According to DFT-PBEsol, CaMn2Si2N (I4/mmm) (remark: not the ground state) has a lowest optical phonon at the zone centre (negative if imaginary) of 140.5 cm⁻¹. At the rVV10 level, HfSe2Br2 (C2/m) shows a lowest optical phonon at the zone centre (negative if imaginary) of 51.57 cm⁻¹. According to DFT-r2SCAN, In4PSb3 (R3m) has a lowest optical phonon at the zone centre (negative if imaginary) of 29.98 cm⁻¹. According to DFT-r2SCAN, MgBe2ZnSe4 (P-42m) has a lowest optical phonon at the zone centre (negative if imaginary) of 86.27 cm⁻¹. According to PET-MAD-S 1.6 (machine-learned potential), CsBiSeTe (R3m) has a lowest optical phonon at the zone centre (negative if imaginary) of 39.67 cm⁻¹, a mean lattice thermal conductivity at 300 K of 0.948 W/(m K), a lattice thermal conductivity across the c axis at 300 K of 0.959 W/(m K), a lattice thermal conductivity along the c axis at 300 K of 0.927 W/(m K) and a mean lattice thermal conductivity at 300 K with a single isotope of each element of 0.949 W/(m K). At the PET-OMAD-S (machine-learned potential) level, SrCaRh4Sn4 (Cmmm) (+1.5% uniaxial strain along [001]) shows a lowest optical phonon at the zone centre (negative if imaginary) of 36.29 cm⁻¹. At the DFT-HSE06 level, Cu2CdI4 (P-42m) shows a lowest optical phonon at the zone centre (negative if imaginary) of 42.27 cm⁻¹. According to SevenNet-0 (machine-learned potential), CuPdAg4 (Pmmm) has a lowest optical phonon at the zone centre (negative if imaginary) of 42.10 cm⁻¹. According to DFT-PBEsol, Sc2Zr3Zn2 (R3m) has a lowest optical phonon at the zone centre (negative if imaginary) of 76.09 cm⁻¹. At the PET-MAD-S 1.6 (machine-learned potential) level, K3NaN4Cl2 (Cm) shows a lowest optical phonon at the zone centre (negative if imaginary) of 74.35 cm⁻¹. At the DFT (LDA) level, orthorhombic silicon(IV) sulfide (Ibam) (uniaxial strain ∥ [100]: -1.5%) (remark: doubtful: it relaxed to a cell whose proportions differ from the given one's by over 8%) shows a lowest optical phonon at the zone centre (negative if imaginary) of 85.14 cm⁻¹. At the MACE-MPA-0 (machine-learned potential) level, GaSbO4 (gallium antimonate) (P2/c) shows a lowest optical phonon at the zone centre (negative if imaginary) of 148.3 cm⁻¹.